First-principles data

Crystal & Theory & Result \\
\hline
I4/mcm W5Si3(101) on Ibam SiS2(100) & r2SCAN+rVV10 & closest atomic contact across the interface 2.37 Å; potential step due to the interface dipole -0.0253 eV \\
inverse perovskite Ti3AlN(100)/orthorhombic Mg2SiO4(101) interface & r2SCAN+rVV10 & closest atomic contact across the interface 1.97 Å; potential step due to the interface dipole 1.89 eV \\
body-centered cubic Ta(100)/cubic MgS(100) interface & r2SCAN+rVV10 & closest atomic contact across the interface 2.62 Å; potential step due to the interface dipole 1.78 eV \\
Fm-3m Ag(110) on P63/mmc LiO(10-10) & r2SCAN+rVV10 & closest atomic contact across the interface 2.11 Å; potential step due to the interface dipole 1.02 eV \\
Pnma PtGe(011) on Pnma GeSe(100) & r2SCAN+rVV10 & closest atomic contact across the interface 2.53 Å; potential step due to the interface dipole 0.484 eV \\
hexagonal MnAs(10-10)/mullite-type Bi2Al4O9(010) interface & r2SCAN+rVV10 & closest atomic contact across the interface 2.87 Å; potential step due to the interface dipole 0.793 eV \\
orthorhombic Pb2OClF(010)/cubic GaAs(100) interface & r2SCAN+rVV10 & closest atomic contact across the interface 2.52 Å; potential step due to the interface dipole -0.362 eV \\
P4/mmm MnGa(001) on R-3m Al4C3(0001) & r2SCAN+rVV10 & closest atomic contact across the interface 2.18 Å \\